AgGa₁₁In [C2/m, No. 12] by r²SCAN => spectral extent of optical hyperbolicity 0.00 eV, average interband ε₂ between 800 and 2500 nm 111
CuHf₃Ni₈ [R3m, No. 160] by r²SCAN => spectral extent of optical hyperbolicity 0.00 eV, average interband ε₂ between 800 and 2500 nm 52
Bi₂P₂Pt₇Y [I4/mmm, No. 139] by r²SCAN => spectral extent of optical hyperbolicity 0.00 eV, average interband ε₂ between 800 and 2500 nm 42
AsMn₂Te₂ [R3̄m, No. 166] by r2SCAN+rVV10 => spectral extent of optical hyperbolicity 0.00 eV, average interband ε₂ between 800 and 2500 nm 31
Au₂Ga₈Zn [C2/m, No. 12] by r²SCAN => spectral extent of optical hyperbolicity 0.00 eV, average interband ε₂ between 800 and 2500 nm 69
Au₂Cu₄Sr₃ [C2/m, No. 12] by r²SCAN => spectral extent of optical hyperbolicity 0.00 eV, average interband ε₂ between 800 and 2500 nm 17
InRh₄Sc₂Zn [R3̄m, No. 166] by r²SCAN => spectral extent of optical hyperbolicity 0.00 eV, average interband ε₂ between 800 and 2500 nm 35
Ca₂RhZn₃ [R3̄m, No. 166] by r²SCAN => spectral extent of optical hyperbolicity 0.00 eV, average interband ε₂ between 800 and 2500 nm 37
Al₂Au₂Sn [I4/mmm, No. 139] by r²SCAN => spectral extent of optical hyperbolicity 0.00 eV, average interband ε₂ between 800 and 2500 nm 30
Pd3RhTe6 [R3] by r²SCAN => spectral extent of optical hyperbolicity 0.00 eV, average interband ε₂ between 800 and 2500 nm 36
In₄Pd₂SrY [Amm2, No. 38] by r²SCAN => spectral extent of optical hyperbolicity 0.00 eV, average interband ε₂ between 800 and 2500 nm 32
Cu₃InMg₂ [P6₃/mmc, No. 194] by r²SCAN => spectral extent of optical hyperbolicity 0.00 eV, average interband ε₂ between 800 and 2500 nm 46
La₂Pd₂Zn [P4/mbm, No. 127] by r²SCAN => spectral extent of optical hyperbolicity 0.00 eV, average interband ε₂ between 800 and 2500 nm 42
Ag₂BaGeSn [P4/nmm, No. 129] by r²SCAN => spectral extent of optical hyperbolicity 0.00 eV, average interband ε₂ between 800 and 2500 nm 23
BaCuSn3 [I4mm] by r²SCAN => spectral extent of optical hyperbolicity 0.00 eV, average interband ε₂ between 800 and 2500 nm 34
Ga₅Hf₂Mo [I4/mmm, No. 139] by r²SCAN => spectral extent of optical hyperbolicity 0.00 eV, average interband ε₂ between 800 and 2500 nm 39